Simulation summary

We ran ωB97M-V//ωB97X-D3(BJ) on gaseous MnCp(CO)2(NH3) (name: amminedicarbonyl(cyclopentadienyl)manganese) and found that its Mn 3d character of the vertically ionized orbital is 78 %, its C 2p character of the vertically ionized orbital is 14 %, its O 2p character of the vertically ionized orbital is 6 % and its rms radius of the orbital vacated by ionization without geometry relaxation is 1.4 Å.